[DFT-r2SCAN] La2NiGa10 (I4/mmm): density of states within about 0.4 eV of the Fermi energy = 0.218 states/eV per atom
[DFT-HSE06] Ba2MgZn3Ga4 (P-4m2), neutral gallium vacancy (site 1 of 3), supercell size: 30 atoms: density of states within about 0.4 eV of the Fermi energy = 0.431 states/eV per atom
[DFT-HSE06] Hf3Si2 (P4/mbm), palladium replacing silicon, x_Pd = 12.5%: density of states within about 0.4 eV of the Fermi energy = 0.574 states/eV per atom
[DFT-HSE06] SrZn2 (P63/mmc), Al substituting for Zn (6-fold site), 1 in 24: density of states within about 0.4 eV of the Fermi energy = 0.428 states/eV per atom
[HISS] zinc metatitanate (010) (Cmc21), 13.7 Å thick: ionisation energy = 7.73 eV
[vdW-DF-cx] Sr2Ag4In3Al (P-4m2): density of states within about 0.4 eV of the Fermi energy = 0.498 states/eV per atom
[DFT (LDA)] SrIr2As2 (I4/mmm), (100) surface, 8.1 Å film: density of states within about 0.2 eV of the Fermi energy = 0.309 states/eV per atom
[DFT-r2SCAN] W2CoPt4Cu (P4/mmm), neutral antisite platinum on the tungsten sublattice (next to 4 Cu and 8 Pt), supercell size: 32 atoms: mean outward displacement of first-shell atoms from the defect site = 0.033 Å, maximum atomic displacement in the host lattice = 0.072 Å
[optB88-vdW] Au4SnSiSb2 (Imma) (remark: doubtful: it includes the strain energy of another functional's geometry): enthalpy of formation = 0.10 eV/atom
[vdW-DF2] Sc4IrCo2 (R-3m), aluminum replacing cobalt, substitution level 1/8: ΔE_sub = 0.16 eV
[DFT-PBEsol] YAgOSe (11-20) (R-3m), 7.9 Å thick: γ_surf = 0.55 J m-2
[optB88-vdW] LaZn4 (Cmcm), neutral Zn vacancy (site 3 of 3), 30-atom cell, Zn-rich (remark: doubtful: it includes the strain energy of another functional's geometry): defect formation enthalpy ΔHf = 1.31 eV